DFT results

initially bare rutile SnO2(110), after replacing 2.3 O per nm² by S, 1.29 nm² cell by r2SCAN+rVV10 (remark: from a provisional projection; sensitive to the slab's thickness) => arithmetic mean of the S-Sn ICOHP over added S atoms bonded to 2 Sn -5.48 eV, ICOBI bond index of the S–Sn bonds, averaged over added S with Sn coordination number 2 0.81
Ni at the Σ3(111)[1-10] coherent twin boundary in fcc Cu, solute coverage of 1.51 nm⁻² by RPBE (remark: the same calculation in r2SCAN missed its lab check; the solute's site lies off the boundary plane) => segregation energy at the most favorable segregation site, referenced to the lowest-energy bulk Cu site (negative means segregation is favorable) 0.01 eV
F at the Σ13 (510)[001] symmetric tilt grain boundary in bcc W, 1 solute atom per 0.77 nm² by RPBE (remark: only its sign in r2SCAN was checked against measurements; the fracture surfaces are metastable) => change in ideal work of separation per segregant atom, Rice-Wang thermodynamic model, segregant at its most favourable site on either fracture surface (negative if embrittling) -3.69 eV
La on Si's site near the interface of amorphous La2O3 on amorphous SiO2, 6.1 Å into the amorphous SiO2 from interface 1, at a site bonded to 4 O by HISS (remark: one site in one model; shallow levels aren't counted) => stable charge state across the a-La₂O₃ band gap -1 e
amorphous In-Zn oxide (In:Zn = 5:1), O atom (neighbours In at 2.15 Å (which has 5 O), In at 2.17 Å (6 O), In at 2.18 Å (5 O), Zn at 2.24 Å (5 O)), defect-free, quenched sample 1, 1 eV broadening, energy scale calibrated to ZnO's measured peak by r2SCAN with a full core hole (remark: such values missed their lab check; a learned potential made the glass) => O K-edge absorption threshold (taken at a cross-section of 0.25 Mb) 531.55 eV, O K-edge XAS centroid (528–548 eV) 537.96 eV, O K-edge XAS peak position (1st of 3 peaks) 533.7 eV, O K-edge XAS peak position (peak 2 of 3) 537.0 eV, energy of the 3rd of 3 absorption maxima at the oxygen K edge 539.6 eV
AlN (P63mc) with Sn on 2.78% of the Al sites (1.3×10²¹ cm⁻³), periodic array of neutral dopants, at the undoped r2SCAN lattice, no spin-orbit coupling by LAK on r2SCAN geometries (remark: not checked against measurements; the conduction band edge is ill-defined) => doping-induced shift of the lowest level of the split conduction band edge (minority spin) -0.680 eV, share of the minority-spin CBM spectral weight carried by the lowest split level 55 %, doping-induced shift of the second-lowest level of the split conduction band edge (minority spin) 0.478 eV, spectral weight of the second-lowest-energy component of the split conduction band minimum in the minority-spin channel 43 %
GaInAs₂, Ga knock-on, CuAu-ordered ZB, 4 As neighbours, 144 atoms, 0 K, E_R = 13.1 eV along [0.79 -1 -0.08], 30° from the nearest bond, 0.6 Å impact parameter at the Ga atom 4.1 Å ahead, single run by r2SCAN molecular dynamics => instantaneous KE of the primary recoil (t = 653.31 fs) 0.03 eV, instantaneous KE of the primary recoil (t = 975.81 fs) 0.04 eV
bilayer of H-WSTe (S-W-Te from the bottom) on H-WSTe (Te-W-S from the bottom) sliding from AbA BcB to AbA CaC stacking, stacking sequence read from the bottom up, capital letters denote anions by LDA (remark: the same calculation in r2SCAN+rVV10 missed its lab check) => shear DW width (FK model) 3.72 nm